Calculated properties

## O(2×1)/Mo(110) with threefold-hollow adsorption at θ_O = 0.5, O atom (bonded to C, and to 2 Mo of the surface) of intact adsorbed tricarbonyl(2,3-dimethylbutadiene)ruthenium, θ = 0.89 nm⁻²
r2SCAN ΔSCF on r2SCAN+rVV10 geometries results
remark: not checked against measurements; at best metastable, as a reacted form is lower
O 1s XPS chemical shift with respect to O bound to C in gas-phase Ru(DMBD)(CO)₃, aligned to the vacuum level by adding the adsorbate-free surface's work function: -2.81 eV
initial-state part of the O 1s shift (relative to O bonded to C in gaseous Ru(dmbd)(CO)3, after adding the adsorbate-free surface's work function): 0.21 eV
final-state (screening) part of the O 1s shift (relative to O bonded to C in gaseous Ru(dmbd)(CO)3, after adding the adsorbate-free surface's work function): -3.02 eV